Ti2VC3 (space group I4/mmm, no. 139), (100) surface plane, thickness t = 7.5 Å
functional: DFT-PBEsol
surface energy: 3.66 J/m²

B1 AmP, (001) surface plane, thickness t = 14.0 Å
functional: DFT-PBEsol
surface energy: 0.92 J/m²

CdZn2STe2 (space group Imm2), (100) surface, 12.6 Å film
functional: hybrid DFT (HSE06)
surface energy: 0.22 J/m²

Ca3RhCu (space group Pmmn, no. 59), (100) surface plane, thickness t = 12.6 Å
functional: rev-vdW-DF2
remark: doubtful: it includes the strain energy of another functional's geometry
surface energy: 0.94 J/m²

MgTl2SiTe4 (space group I-42m), (100) surface, 4.2 Å film
functional: DFT-PBEsol
surface energy: 0.23 J/m²

ZrAu2 (space group I4/mmm, no. 139), (100) surface plane, thickness t = 3.5 Å
functional: MACE-MPA-0 (machine-learned potential)
surface energy: 1.37 J/m²

Pb4SnS2Se3 (space group R-3m, no. 166), (11-20) surface plane, thickness t = 6.4 Å
functional: DFT-PBEsol
surface energy: 0.55 J/m²

Ti2TaCo3 (space group Imma), (001) surface, 17.6 Å film
functional: PET-OMat-S (machine-learned potential)
surface energy: 2.03 J/m²